DFT results

Within vdW-DF2, Hf3Cu4Si2 (P-62m) is found to have a density of states within about 0.4 eV of the Fermi level of 0.346 states/eV per atom. A neutral Y vacancy (next to 2 As, 1 Bi and 3 Sb) in Y6As2Sb3Bi (P-1) (36-atom cell, from the pure elements) was studied in OFR2 (remark: doubtful: it includes the strain energy of another functional's geometry), where its defect formation energy equals 5.19 eV. Within r2SCAN+SOC, the (001) surface of Ta6WMo5 (Immm) (20.3 Å film) is found to have a work function of 4.68 eV. a Pb4SnSSe4(100) slab (C2/m) (12.3 Å film) was studied in GGA-PBEsol, where its calculated band gap equals 0.64 eV. Within r²SCAN, Ge substituting for Sn in TaSn2 (P3212) (1 in 18) is found to have a substitution energy of -0.22 eV. A substitutional phosphorus impurity at the selenium site (site 4 of 4) in Pt5SSe4Te5 (P3m1) (1 in 12) was studied in rVV10, where its density of states within about 0.4 eV of the Fermi level equals 0.398 states/eV per atom. A (110) film of ZrAuZn2 (about 9 Å thick, with Ga for the outermost Zn) was studied in r²SCAN, where its density of states within about 0.2 eV of the Fermi level equals 0.472 states/eV per atom. Within r2SCAN+SOC, Pd15SiAl16 (Fm-3m) is found to have a density of states within about 0.4 eV of the Fermi level of 0.278 states/eV per atom. Within PBEsol+SOC, a substitutional iridium impurity at the tantalum site in M-gadolinium tantalate (1 in 4) (remark: doubtful) is found to have a calculated widest gap near the Fermi level of 1.308 eV and a calculated gap between filled and empty levels of 0.289 eV. Within WC, a SrSnS2(100) slab (Pmn21) (4.1 Å film) is found to have a calculated smallest direct gap of 2.011 eV. Within LDA, a neutral vacant oxygen site (3-fold site) in NaNiAsO4 (P-1) (42-atom cell) is found to have a net spin moment of the cell of 12 μB and a largest spin moment on one atom of 1.546 μB. Within HSE, a RbBa2TaO5(010) slab (Immm) (12.9 Å film) is found to have a surface energy of 0.76 J/m2.